Calculated properties

Crystal  Symmetry  Theory  Result
MnGeN2  No. 33  r²SCAN  magnetic moment per atom 0.0 μ_B/atom
SbO2F  No. 87  r²SCAN+rVV10  mass per unit volume 5.08 g cm⁻³; E_coh per atom 4.09 eV per atom
LuMnNi4  No. 216  r²SCAN  mass per unit volume 9.69 g cm⁻³; energy relative to competing phases 7 meV per atom; E_coh per atom 4.70 eV per atom; Fermi-level density of states 0.81 per eV per atom
Cd(OH)2·H2O  No. 36  r²SCAN+D3  mass per unit volume 3.91 g cm⁻³; energy relative to competing phases 23 meV per atom